Calculated properties

With r2SCAN, we obtain for a Re-vacancy complex (Re_Nb–V_Nb) in niobium (ground-state configuration along the migration path) (remark: the same calculation in PBEsol missed its lab check) a relaxation volume of -11.7 Å3.
Calculations on an Al vacancy (V_Al) in Ni2Al3 (space group P-3m1) (Al site with multiplicity 1 and Wyckoff letter a) with r2SCAN yield a point-defect relaxation volume from a 180-site supercell calculation of -5.1 Å3 and a d_min(vacancy–Ni) of 2.38 Å.
With PBEsol, we obtain for vanadium (V, which isn't a vacancy) on Al's site next to a vacancy of Al in Al (space group Fm-3m) (in the lowest form on its migration path) (remark: this method missed its lab check) a relaxation volume of -12.2 Å3.
With r2SCAN, we obtain for O substituting for Si in an off-center position in titanium disilicide (space group Cmcm) (Wyckoff 4c site of Si, shortest interatomic distance 2.38 Å (to Si)) a point-defect relaxation volume from a 216-site supercell calculation of 2.6 Å3, a nearest defect atom–Si distance of 1.72 Å, an O defect-atom offset from the site center, Δr of 0.85 Å and a net atomic charge of the O defect atom from Bader analysis of -1.50 e.
With r2SCAN, we obtain for W on the Ru site (W_Ru) in ruthenium monosilicide (space group Pm-3m) a point-defect relaxation volume from a 216-site supercell calculation of 2.4 Å3, a nearest defect atom–Si distance of 2.52 Å and a net atomic charge of the W defect atom from Bader analysis of -0.06 e.
With r2SCAN, we obtain for C diffusing interstitially in iridium monosilicide (space group Pnma) (C adjacent to 2 Si and 2 Ir at the highest saddle for diffusion parallel to the (100) plane) (remark: rough, from a coarse k-mesh) a relaxation volume of 10.1 Å3.
With r2SCAN, we obtain for B on Hf's site in monoclinic HfO2 (space group P21/c) (in its lowest form at each charge) (remark: not checked against measurements) a relaxation volume at charge -1, Fermi level at the top of the valence band of 3.3 Å3, an Ω_rel for q = -1 with EF at the conduction-band minimum of 2.4 Å3, a rate of change of the formation energy with equibiaxial tensile strain in (001), charge -1, Fermi level at the top of the valence band of -9 meV/% and a rate of change of formation energy with axial tensile strain, stress applied along [100] only, charge -1, electron chemical potential at the valence band maximum of -95 meV/%.
Calculations on Ag on the Si site (Ag_Si) in nickel monosilicide (space group Pnma) with r2SCAN yield a point-defect relaxation volume from a 192-site supercell calculation of 5.7 Å3, a nearest defect atom–Ni distance of 2.49 Å, an Ag defect-atom offset from the site center, Δr of 0.13 Å and a net atomic charge of the Ag defect atom from Bader analysis of -0.08 e.
With HSE06, we obtain for a F–H defect pair (F_O–H_i) in rhombohedral perovskite lanthanum aluminate (lowest formation energy configuration for each q) (remark: rough, as the host's stress is far from linear; not checked against measurements) a defect relaxation volume for q = 0 of 9.0 Å3, a strain derivative of the formation energy in charge state 0 under tensile biaxial strain in the (001) plane of -206 meV/%, a strain derivative of the defect formation energy for uniaxial stress along [100] (tensile strain positive), charge state 0, minimum over defect orientations of -249 meV/% and a highest slope of formation energy vs. tensile strain among defect orientations, uniaxial stress along [100], charge 0 of 74 meV/%.
With DD-r²SCAN, we obtain for a nitrogen–silicon divacancy (V_N–V_Si) in beta-silicon nitride (lowest formation energy configuration for each q) (remark: not checked against measurements) a defect relaxation volume for q = 0 of 5.9 Å3.
With r2SCAN, we obtain for Nb on the Al site (Nb_Al) in CsCl-type nickel monoaluminide (remark: not checked against measurements) a relaxation volume of 7.1 Å3, a slope of the defect formation energy versus biaxial strain in the (001) plane (tensile positive) of -56 meV/% and a ∂E_form/∂ε for [100] uniaxial loading with free lateral relaxation, tensile strain positive of -17 meV/%.
With PBEsol, we obtain for a Be–vacancy defect pair (Be_Ga–V_Ga) in gallium nitride (ground-state configuration along the migration path) (remark: the pair may not be bound; a rival form or path lies close; not checked against measurements) a relaxation volume at charge -4, Fermi level at the top of the valence band of -1.8 Å3 and an Ω_rel for q = -4 with EF at the conduction-band minimum of -24.2 Å3.
Calculations on Al on the Si site (Al_Si) in disilicon dinitride oxide (space group Cmc21) (lowest formation energy configuration for each q) with HSE06 (remark: not checked against measurements) yield a relaxation volume at charge -1, Fermi level at the top of the valence band of 8.4 Å3, an Ω_rel for q = -1 with EF at the conduction-band minimum of -0.9 Å3, a rate of change of the formation energy with equibiaxial tensile strain in (001), charge -1, Fermi level at the top of the valence band of -133 meV/% and a rate of change of formation energy with axial tensile strain, stress applied along [100] only, charge -1, electron chemical potential at the valence band maximum of -68 meV/%.
With DD-r²SCAN, we obtain for Rh on the Si site (Rh_Si) in zinc-blende Si0.5Ge0.5 (chemically ordered alloy, most stable configuration at every charge state) (remark: not checked against measurements) a relaxation volume at charge +1, Fermi level at the top of the valence band of -0.9 Å3, an Ω_rel for q = +1 with EF at the conduction-band minimum of -3.6 Å3, a rate of change of the formation energy with equibiaxial tensile strain in (001), charge +1, Fermi level at the top of the valence band of 7 meV/% and a rate of change of formation energy with axial tensile strain, stress applied along [110] only, charge +1, electron chemical potential at the valence band maximum of 3 meV/%.
Calculations on a F–H defect pair (F_O–H_i) in θ-alumina (space group C2/m) (lowest formation energy configuration for each q) with DD-r²SCAN (remark: not checked against measurements) yield a defect relaxation volume for q = 0 of 5.7 Å3, a strain derivative of the formation energy in charge state 0 under tensile biaxial strain in the (001) plane of -65 meV/% and a slope of defect formation energy vs. axial tensile strain, uniaxial stress in the [100] direction, q = 0 of -46 meV/%.
With HSE06, we obtain for H at an interstitial site (H_i) in hexagonal lanthanum oxide (space group P-3m1) (lowest formation energy configuration for each q) (remark: not checked against measurements) a relaxation volume at charge +1, Fermi level at the top of the valence band of 5.9 Å3, an Ω_rel for q = +1 with EF at the conduction-band minimum of 6.8 Å3, a rate of change of the formation energy with equibiaxial tensile strain in (001), charge +1, Fermi level at the top of the valence band of -72 meV/%, a rate of change of the formation energy with uniaxial-stress tensile strain along [100], q = +1, Fermi energy at the valence band edge, lowest value over orientations of -45 meV/% and a max. dE_f/dε over orientations (uniaxial stress ∥ [100], tensile ε > 0, q = +1, EF = E_VBM) of 4 meV/%.
With HSE06, we obtain for Ge on the Zn site (Ge_Zn) in zinc-blende ZnS (lowest formation energy configuration for each q) (remark: not checked against measurements) a defect relaxation volume for q = 0 of 14.3 Å3, a strain derivative of the formation energy in charge state 0 under tensile biaxial strain in the (001) plane of -55 meV/% and a slope of defect formation energy vs. axial tensile strain, uniaxial stress in the [110] direction, q = 0 of -28 meV/%.
With r2SCAN, we obtain for a C–H defect pair (C_i–H_i) in diamond (carbon) (lowest formation energy configuration for each q) a relaxation volume at charge +1, Fermi level at the top of the valence band of 12.8 Å3, an Ω_rel for q = +1 with EF at the conduction-band minimum of 13.7 Å3, a biaxial strain coefficient of the defect formation energy ((001) plane, tensile positive), lowest value over all orientations, charge state +1, Fermi energy at the valence-band edge of -795 meV/%, a (dE_f/dε_∥)_max over orientations, (001) biaxial strain, tension positive, q = +1, EF = E_VBM of -347 meV/%, a rate of change of the formation energy with uniaxial-stress tensile strain along [110], q = +1, Fermi energy at the valence band edge, lowest value over orientations of -415 meV/% and a max. dE_f/dε over orientations (uniaxial stress ∥ [110], tensile ε > 0, q = +1, EF = E_VBM) of -145 meV/%.
With r2SCAN, we obtain for Cr on the Si site (Cr_Si) in 4H-silicon carbide (space group P63mc) (lowest formation energy configuration for each q) (remark: not checked against measurements) a defect relaxation volume for q = 0 of 3.0 Å3, a strain derivative of the formation energy in charge state 0 under tensile biaxial strain in the (001) plane of -88 meV/% and a slope of defect formation energy vs. axial tensile strain, uniaxial stress in the [100] direction, q = 0 of -35 meV/%.
Calculations on F diffusing interstitially in titanium trialuminide (space group I4/mmm) (F adjacent to 3 Al and 1 Ti at the highest saddle for diffusion parallel to the (001) plane) with r2SCAN (remark: rough, from a coarse k-mesh) yield a relaxation volume of 10.5 Å3.
Calculations on an O vacancy (V_O) in zircon-type ZrSiO4 (lowest formation energy configuration for each q) with DD-r²SCAN (remark: not checked against measurements) yield a relaxation volume at charge +2, Fermi level at the top of the valence band of 2.3 Å3, an Ω_rel for q = +2 with EF at the conduction-band minimum of 10.9 Å3, a rate of change of the formation energy with equibiaxial tensile strain in (001), charge +2, Fermi level at the top of the valence band of -53 meV/%, a rate of change of the formation energy with uniaxial-stress tensile strain along [100], q = +2, Fermi energy at the valence band edge, lowest value over orientations of -112 meV/% and a max. dE_f/dε over orientations (uniaxial stress ∥ [100], tensile ε > 0, q = +2, EF = E_VBM) of 62 meV/%.
With HSE06, we obtain for an In–vacancy defect pair (In_Al–V_Al) in aluminum nitride (ground-state configuration along the migration path) (remark: a rival form or path lies close; not checked against measurements) a relaxation volume at charge -3, Fermi level at the top of the valence band of 14.6 Å3 and an Ω_rel for q = -3 with EF at the conduction-band minimum of -6.4 Å3.
With r2SCAN, we obtain for a vacancy–H defect pair (V_Si–H_i) in hafnium silicate (space group I41/amd) (lowest formation energy configuration for each q) (remark: not checked against measurements) a relaxation volume at charge -3, Fermi level at the top of the valence band of 9.1 Å3, an Ω_rel for q = -3 with EF at the conduction-band minimum of -2.9 Å3, a rate of change of the formation energy with equibiaxial tensile strain in (001), charge -3, Fermi level at the top of the valence band of -116 meV/%, a rate of change of the formation energy with uniaxial-stress tensile strain along [100], q = -3, Fermi energy at the valence band edge, lowest value over orientations of -66 meV/% and a max. dE_f/dε over orientations (uniaxial stress ∥ [100], tensile ε > 0, q = -3, EF = E_VBM) of -45 meV/%.
With RPBE, we obtain for Sc on Ir's site in fcc Ir (space group Fm-3m) (remark: the same calculation in PBEsol missed its lab check) a relaxation volume of 3.3 Å3, a slope of the defect formation energy versus biaxial strain in the (111) plane (tensile positive) of -101 meV/% and a ∂E_form/∂ε for [100] uniaxial loading with free lateral relaxation, tensile strain positive of -30 meV/%.
With DD-r²SCAN, we obtain for a vacancy–H defect pair (V_In–H_i) in CuAu-I ordered In0.5Ga0.5As (space group P-4m2) (chemically ordered alloy, most stable configuration at every charge state) (remark: not checked against measurements) a defect relaxation volume for q = 0 of -19.4 Å3, a strain derivative of the formation energy in charge state 0 under tensile biaxial strain in the (001) plane of 193 meV/%, a formation energy change per unit tensile strain under uniaxial stress along [100] (tetragonal axes), lowest value over orientations, q = 0 of 22 meV/% and a maximum strain derivative of the defect formation energy over orientations, uniaxial tension along [100] of the tetragonal cell, charge state 0 of 168 meV/%.
Calculations on Ge on Ga's site next to a vacancy of Ga in zinc-blende GaP (space group F-43m) (in the lowest form on its migration path) with r2SCAN (remark: not checked against measurements) yield a relaxation volume at charge -2, Fermi level at the top of the valence band of -12.9 Å3 and an Ω_rel for q = -2 with EF at the conduction-band minimum of -6.7 Å3.
Calculations on a Cl–O defect pair (Cl_O–O_i) in monoclinic zirconia (space group P21/c) (lowest formation energy configuration for each q) with r2SCAN (remark: not checked against measurements) yield a relaxation volume at charge +1, Fermi level at the top of the valence band of 4.6 Å3, an Ω_rel for q = +1 with EF at the conduction-band minimum of 4.7 Å3, a rate of change of the formation energy with equibiaxial tensile strain in (001), charge +1, Fermi level at the top of the valence band of -229 meV/% and a rate of change of formation energy with axial tensile strain, stress applied along [100] only, charge +1, electron chemical potential at the valence band maximum of 19 meV/%.
With DD-r²SCAN, we obtain for Ag at an interstitial site (Ag_i) in low quartz (silica) (lowest formation energy configuration for each q) (remark: a doubtful state; not checked against measurements) a relaxation volume at charge -1, Fermi level at the top of the valence band of 47.9 Å3, an Ω_rel for q = -1 with EF at the conduction-band minimum of 27.3 Å3, a rate of change of the formation energy with equibiaxial tensile strain in (001), charge -1, Fermi level at the top of the valence band of -199 meV/%, a rate of change of the formation energy with uniaxial-stress tensile strain along [100], q = -1, Fermi energy at the valence band edge, lowest value over orientations of -125 meV/% and a max. dE_f/dε over orientations (uniaxial stress ∥ [100], tensile ε > 0, q = -1, EF = E_VBM) of -22 meV/%.
With r2SCAN, we obtain for Ru on the Al site (Ru_Al) in khatyrkite (copper dialuminide) (remark: not checked against measurements) a relaxation volume of -5.5 Å3, a slope of the defect formation energy versus biaxial strain in the (001) plane (tensile positive) of -42 meV/% and a ∂E_form/∂ε for [100] uniaxial loading with free lateral relaxation, tensile strain positive of -13 meV/%.
With DD-r²SCAN, we obtain for Ti on Ga's site next to interstitial O in β-Ga2O3 (space group C2/m) (in its lowest form at each charge) (remark: not checked against measurements) a relaxation volume at charge -1, Fermi level at the top of the valence band of 12.1 Å3, an Ω_rel for q = -1 with EF at the conduction-band minimum of 4.9 Å3, a rate of change of the formation energy with equibiaxial tensile strain in (001), charge -1, Fermi level at the top of the valence band of -226 meV/% and a rate of change of formation energy with axial tensile strain, stress applied along [100] only, charge -1, electron chemical potential at the valence band maximum of -25 meV/%.
Calculations on F on the N site (F_N) in theta-tantalum nitride with RPBE (remark: not checked against measurements) yield a relaxation volume of 4.1 Å3, a slope of the defect formation energy versus biaxial strain in the (001) plane (tensile positive) of -60 meV/% and a ∂E_form/∂ε for [100] uniaxial loading with free lateral relaxation, tensile strain positive of -21 meV/%.
Calculations on a substitutional Sn atom (Sn_Mo) in molybdenum (space group Im-3m) with r2SCAN yield a point-defect relaxation volume from a 216-site supercell calculation of 4.1 Å3, a nearest defect atom–Mo distance of 2.80 Å and a net atomic charge of the Sn defect atom from Bader analysis of -0.22 e.